First-principles data

r2SCAN+U run on NiVO3 (P-1), (010) surface, ending in O over Ni, from the bulk band edges finished: electron affinity = 4.27 eV
HSE06 hybrid DFT run on ZrHfO4 (I41/a), (001) surface, terminated by 2 O over HfZr, from the bulk band edges finished: electron affinity = 3.01 eV
r2SCAN meta-GGA run on La3AgGeS7 (P63), (10-10) surface, ending in half a plane of Ag over S, from the bulk band edges finished: electron affinity = 2.81 eV
r2SCAN meta-GGA run on BiYCaSrO6 (P-1), (100) surface, terminated by O over O, O and Ca2YBi, from the bulk band edges finished: electron affinity = 3.49 eV
r2SCAN+rVV10 run on UB4H16 (Cmcm), (100) surface, terminated by 2 H over H, B, H (out of 3 H) and 2 H, from the bulk band edges finished: electron affinity = 6.64 eV
r2SCAN meta-GGA run on stannite-type InZn2CuSe4, (001) surface, terminated by a half layer of Zn over 2 Se, from the bulk band edges finished: electron affinity = 4.25 eV
r2SCAN+U run on SrCaCrF7 (Pnma), (010) surface, ending in F over F and SrCaCrF3, from the bulk band edges finished: electron affinity = 3.15 eV
HSE06 hybrid DFT run on MgGe2O5 (P-1), (100) surface, terminated by O over Mg, from the bulk band edges finished: electron affinity = 4.17 eV
HSE06 hybrid DFT run on LiBS2O8 (Pc), (021) surface, terminated by a half layer of O over O, O (out of 3 O) and 2 O, from the bulk band edges finished: electron affinity = 1.94 eV
r2SCAN meta-GGA run on Ba2HoRuO6 (Fm-3m), (111) surface, ending in half a plane of Ho over BaO3, from the bulk band edges (remark: 4f levels left out) finished: electron affinity = 1.54 eV
HSE06 hybrid DFT run on AlLiK2P2 (Ibam), (010) surface, terminated by K over P, from the bulk band edges (remark: The ionisation energy lies outside the usual range, so it may be wrong) finished: electron affinity = -0.60 eV
r2SCAN+rVV10 run on Sr2GeSe2S2 (Ama2), (010) surface, ending in half a plane of Sr over S, from the bulk band edges finished: electron affinity = 1.99 eV
HSE06 hybrid DFT run on BaSrHf2O6 (I-42m), (101) surface, ending in half a plane of BaO over O, from the bulk band edges finished: electron affinity = 1.42 eV
HSE06 hybrid DFT run on InAlP2 (I-42d), (101) surface, ending in half a plane of P over In, from the bulk band edges finished: electron affinity = 3.20 eV
HSE06 hybrid DFT run on GaZn2AgO4 (I-42m), (101) surface, terminated by a half layer of Ag over O, from the bulk band edges finished: electron affinity = 4.92 eV
r2SCAN+rVV10 run on InGa3As4 (P-43m), (110) surface, ending in Ga2As2 over InGaAs2, from the bulk band edges finished: electron affinity = 4.56 eV